gaseous CrO2(NEtMe)2⁻ (doublet, anion of: bis(ethylmethylamido)dioxochromium) was studied in ωB97X-D3(BJ), where its zero point energy (ZPE) equals 6.181 eV. Within DFT-r2SCAN, Cd on N's site in MoN (Pnma) (rich limits set by the pure elements or spontaneous vacancies, ignoring other compounds) (remark: not checked against measurements; the perfect host can distort, which makes this less sure) is found to have a defect formation energy of dissolved Cd, Mo-rich chemical potentials, bulk Cd reference of 8.09 eV and a defect formation energy of dissolved Cd, N-rich chemical potentials, bulk Cd reference of 9.11 eV. an individual silver adatom on the surface of monolayer 1T-ZrS2 was studied in transition-state theory on r²SCAN+rVV10 (remark: this method missed its lab check on barriers; may depend on the cell and k-mesh), where its surface-diffusion hop rate per path, lowest-barrier direction, 25 °C equals 2.5e+09 s⁻¹, its surface-diffusion hop rate per path, lowest-barrier direction, 100 °C equals 9.3e+09 s⁻¹ and its surface-diffusion hop rate per path, lowest-barrier direction, 250 °C equals 4.2e+10 s⁻¹. Within DFT-r2SCAN, Σ3 (111)[1-10] symmetric tilt grain boundary of CsCl-structured RuAl with substitutional Mo on Al sites (GB solute coverage = 1.62 atoms nm⁻²) (remark: the solute's site lies off the boundary plane) is found to have a d_min(Mo-Ru) of 2.52 Å, a d_min(Mo-Al) of 3.02 Å, a Q_Bader of solute Mo of 0.84 e and an increase in normal expansion over the pure, solute-free grain boundary of 0.04 Å. Within DFT-r2SCAN, the Ga_Al–Va_O pair in θ-Al2O3 (C2/m, No. 12) (charge-state-specific ground-state geometry) (remark: not checked against measurements) is found to have a V_rel (q = -1, EF = VBM) of 2.7 Å³ and a relaxation volume for q = -1, EF at the CBM of -4.5 Å³. Within optB86b-vdW on r²SCAN geometries, dissolved Pt in MoC (P-6m2) (rich limits set by the pure elements or spontaneous vacancies, ignoring other compounds) (remark: the same calculation in r2SCAN missed its lab check; this route is in doubt) is found to have an equilibrium activation energy Q for diffusion via C vacancies in the Mo-rich limit, measured from its lowest-energy site of 7.47 eV and an equilibrium Ea for C-vacancy-assisted diffusion from the ground-state site, C-rich of 8.82 eV. A C atom (in a molecule with no bond to the surface; bonded to 2 H, N and C; one of 4 alike) of intact adsorbed Hf(NEtMe)4 on α-cristobalite SiO2(101) with 4.9 single silanols per nm² (coverage 0.61 per nm²) was studied in HSE06 ΔSCF on r²SCAN+rVV10 geometries (remark: not checked against measurements; at best metastable, as a reacted form is lower), where its C 1s core-level shift with respect to C bound to 2 H, N and C in gaseous TEMAH equals 0.09 eV. Al_5 on hydroxylated monoclinic HfO2(-111), terminal OH density 2.3 nm⁻², bridging OH density 2.3 nm⁻² (unreacted on the surface) was studied in DFT-PBEsol (remark: the same calculation in r2SCAN+rVV10 missed its lab check), where its energy of the heaped or upright form relative to the flat-lying form equals -0.88 eV. Within r²SCAN on r²SCAN+rVV10 geometries, a C atom (in C6H17N2OZr; bonded to 3 H and N; one of 2 alike) of the adsorbed product of the step O-Zr(NEtMe)3* + H2O → O-Zr(NEtMe)2(OH)* + HNEtMe (earlier: Zr(NEtMe)4 binds at O-H and loses NEtMe as HNEtMe) on hydroxylated hexagonal La2O3(0001), with 10.0 OH per nm² (coverage 0.83 per nm²) (remark: one of several forms of this termination; the surface is metastable, as it has a lower form; the product may have lower forms) is found to have a Bader effective charge of carbon in the ground state of 0.42 e and a max–min spread in initial-state C 1s chemical shifts among like atoms of 0.28 eV. 3C-SiC (space group F-43m) doped with 3.0×10²¹ cm⁻³ Zn occupying 6.25% of the C sites (periodic dopants in charge state q = 0, undoped lattice parameters from r2SCAN, w/o SOC) was studied in TASK on r²SCAN geometries (remark: not checked against measurements), where its spin magnetic moment per dopant atom equals 2 μ_B, its local spin moment m_Zn equals 0.41 μ_B and its spin moment on the atoms adjacent to Zn equals 0.42 μ_B. An O atom (neighbours Ga at 1.83 Å (which has 4 O), Ga at 1.88 Å (4 O), In at 2.45 Å (7 O), In at 2.62 Å (6 O)) in amorphous indium-gallium oxide (2:1 In:Ga) (pristine structure from quench run 1, 1 eV line broadening, absolute energy scale set by the measured peak of ZnO) was studied in r²SCAN with half a core hole (remark: such values missed their lab check; a learned potential made the glass), where its O K-edge onset energy (σ = 0.25 Mb) equals 532.30 eV, its center of gravity of the O K-edge absorption from 528 to 548 eV equals 538.92 eV, its O K-edge NEXAFS peak position (1st of 3) equals 534.3 eV, its O K-edge NEXAFS peak energy (2nd peak out of 3) equals 537.3 eV and its photon energy at the 3rd of 3 O K-edge absorption maxima equals 542.6 eV. Within DFT-HSE06, a near-interface O_i at the GaN(0001)/HfO2 interface (3.3 Å into the GaN from interface 1, the Ga face, (0001), of GaN against HfO2, bonded to 4 Ga at charge +2, bonded to 2 Ga + 1 N at charge 0) (remark: one site in one model; the defect moves or rebonds away from this site) is found to have a spin-only total magnetic moment of the supercell, charge state +1 of 1 μ_B, a nearest-neighbour distance of the O atom (O–Ga), q = +1 of 1.962 Å, an IAO charge on the oxygen atom (q = +1) of -0.71 e and a Hirshfeld spin on the main spin-bearing atom, N, q = +1 of 0.55 μ_B.